At the r²SCAN+SOC level, a neutral Si interstitial in SrAg2Si2 (space group I4/mmm) (25-atom cell, from the pure elements) (remark: doubtful: it includes the strain energy of another functional's geometry) shows a defect formation energy of 2.85 eV. Measurements on Au (Fm-3m) find a shear modulus of 27.6 GPa (polycrystal, wire, torsional vibration), a Young's modulus of 80 GPa, a C11 of 186 GPa (fcc, single crystal, 298 K), a C12 of 162 GPa (cubic, single crystal, 298 K, adiabatic), a C44 of 42 GPa (cubic, single crystal, 296.5 K) and a Poisson's ratio of 0.43. According to EAM (force field), gold (Au) (space group Fm-3m, #225) has a shear modulus (VRH average) of 27.51 GPa, a Hill-averaged Young's modulus of 78.25 GPa, an elastic modulus C11 of 186.4 GPa, an elastic modulus C12 of 157.4 GPa, an elastic modulus C44 of 42.18 GPa and a Hill-averaged Poisson ratio of 0.422. At the PBEsol level, a neutral Nb vacancy (V_Nb) in NbW3 (space group P4/mmm, #123) (32-atom cell, Nb-rich) shows a defect formation energy of 4.87 eV. At the PBEsol level, the (100) surface of ordered SrZr0.5Ti0.5O3 (space group I4/m, #87) (5.6 Å film) shows an ionization potential (IP) of 5.44 eV. According to PBEsol, the (11-20) surface of titanium monoarsenide (TiAs) (space group P6_3/mmc, #194) (5.4 Å film) has a γ_surf of 1.65 J m-2. At the r²SCAN level, a neutral Zn vacancy (V_Zn) (site 2 of 3) in CdZn6O7 (space group C2/m, #12) (42-atom cell) shows a total magnetic moment per cell of 1.946 Bohr magnetons and a largest atomic spin magnetic moment of 0.133 Bohr magnetons. At the PBE level, a neutral La vacancy (V_La) in LaMnSi (space group P4/nmm, #129) (24-atom cell) shows a density of electronic states g(E) within roughly 0.4 eV on either side of the Fermi level of 0.886 states/eV per atom, an electron spin polarization in an energy window around E_F of -35.36 %, a total magnetic moment per cell of 15.64 Bohr magnetons and a largest atomic spin magnetic moment of 2.044 Bohr magnetons. According to PBE, Ga substituting for Si in WSiC2 (space group P63mc) (12.5% Ga) has a density of electronic states g(E) within roughly 0.4 eV on either side of the Fermi level of 0.383 states/eV per atom.